Calculated properties

With r2SCAN, we obtain for SrIn3 in R-3m a density of states within about 0.2 eV of the Fermi level of 0.330 states/eV per atom, a mean Fermi velocity of 7.687 10⁵ m/s, a Drude plasma energy (mean over directions) of 4.359 eV, a Drude plasma energy (in the basal plane) of 4.459 eV, a Drude plasma energy (along c) of 4.151 eV and a resistivity times mean free path, ρλ (mean over directions) of 22.61 10⁻¹⁶ Ω m².
Calculations on Sn2Ge3C in P3m1 ((10-10) in-plane biaxial strain of +2.4%) with PBEsol yield a density of states within about 0.2 eV of the Fermi level of 0.129 states/eV per atom, an energy relative to the unstrained cell of 11.41 meV/atom and a mean in-plane stress, positive in tension of 3.224 GPa.
With HSE06, we obtain for ordered WNbSi1.5Ge0.5 in Pm a density of states within about 0.2 eV of the Fermi level of 0.357 states/eV per atom.
With HSEsol, we obtain for Ta3W4Mo in Pmm2 a density of states within about 0.2 eV of the Fermi level of 0.640 states/eV per atom.
With HISS, we obtain for SrTi2Ir3 in P4/mmm (at the lattice parameters of LaTi2Ir3) a density of states within about 0.2 eV of the Fermi level of 0.466 states/eV per atom.
With r2SCAN+rVV10, we obtain for Hf3BN2 in Immm (-0.75% biaxial strain in the (001) plane) a density of states within about 0.2 eV of the Fermi level of 0.209 states/eV per atom, an energy relative to the unstrained cell of 2.385 meV/atom and a mean in-plane stress, positive in tension of -4.231 GPa.
Calculations on rocksalt TaC with PBEsol yield a density of states within about 0.2 eV of the Fermi level of 0.308 states/eV per atom and a mean Fermi velocity of 9.623 10⁵ m/s.
With HLE17, we obtain for VRh in P2/m a density of states within about 0.2 eV of the Fermi level of 0.815 states/eV per atom.
Calculations on Zr5W in C2/m with LDA yield a density of states within about 0.2 eV of the Fermi level of 1.364 states/eV per atom.
With PBEsol, we obtain for MAX-phase Nb2GaC a density of states within about 0.2 eV of the Fermi level of 0.428 states/eV per atom and an energy relative to the R3m structure of -2.56 meV/atom.
Calculations on PbSiGe6 in I-4 ((001)-plane biaxial strain: +3%, cell clamped out of plane) with r2SCAN yield a density of states within about 0.2 eV of the Fermi level of 0.024 states/eV per atom, an energy relative to the unstrained cell of 19.19 meV/atom and a mean in-plane stress, positive in tension of 3.907 GPa.
Calculations on RhIr2Mg3 in P4/mmm (at the lattice parameters of RhNi2Mg3) with MS-B86bl yield a density of states within about 0.2 eV of the Fermi level of 0.756 states/eV per atom.
Calculations on TaNi2As2 in P-3m1 with LDA yield a density of states within about 0.2 eV of the Fermi level of 0.455 states/eV per atom.
Calculations on SrFe2C2 in I4/mmm with optB88-vdW yield a density of states within about 0.2 eV of the Fermi level of 0.589 states/eV per atom.
With HSE06, we obtain for Ru5Cu3 in P-6m2 (at the lattice parameters of Ru5Pt3) a density of states within about 0.2 eV of the Fermi level of 0.609 states/eV per atom.
Calculations on VMoIrAu in Pmmm (at the lattice parameters of VMoIrRh) with PBEsol yield a density of states within about 0.2 eV of the Fermi level of 0.733 states/eV per atom, a mean Fermi velocity of 3.694 10⁵ m/s, a Drude plasma energy (mean over directions) of 5.375 eV and a resistivity times mean free path, ρλ (mean over directions) of 9.001 10⁻¹⁶ Ω m².
Calculations on ZnPt5P in P4/mmm with HSE06 yield a density of states within about 0.2 eV of the Fermi level of 0.323 states/eV per atom.
Calculations on RbHg4P2Bi in R-3m with SOGGA yield a density of states within about 0.2 eV of the Fermi level of 0.185 states/eV per atom.
With HSE06, we obtain for ScAgZn2 in F-43m a density of states within about 0.2 eV of the Fermi level of 0.351 states/eV per atom, a mean Fermi velocity of 7.120 10⁵ m/s, a shear modulus (Hill average) of 30.06 GPa, a Young's modulus (Hill average) of 80.76 GPa, an elastic constant C11 of 103.2 GPa and an elastic constant C12 of 77.37 GPa.
Calculations on rutile-type RuO2 ((110) in-plane biaxial strain of +1%) with LDA yield a density of states within about 0.2 eV of the Fermi level of 0.588 states/eV per atom, an energy relative to the unstrained cell of 4.382 meV/atom and a mean in-plane stress, positive in tension of 7.240 GPa.
Calculations on HfIn2Al in I-4m2 with optB88-vdW yield a density of states within about 0.2 eV of the Fermi level of 0.342 states/eV per atom and a mean Fermi velocity of 6.635 10⁵ m/s.
With revTPSS, we obtain for BaPd2Sb in R-3m a density of states within about 0.2 eV of the Fermi level of 0.502 states/eV per atom and a mean Fermi velocity of 5.276 10⁵ m/s.
With PBEsol, we obtain for V5Pt3 in P-4m2 a density of states within about 0.2 eV of the Fermi level of 1.423 states/eV per atom, a shear modulus (Hill average) of 80.41 GPa, a Young's modulus (Hill average) of 217.6 GPa, an elastic constant C11 of 409.9 GPa, an elastic constant C12 of 133.2 GPa and an elastic constant C13 of 196.3 GPa.
Calculations on NiCu in R-3m with TM yield a density of states within about 0.2 eV of the Fermi level of 1.029 states/eV per atom, a mean Fermi velocity of 2.941 10⁵ m/s, a spin polarisation near the Fermi level of -62.43 % and a largest spin moment on one atom of 0.460 μB.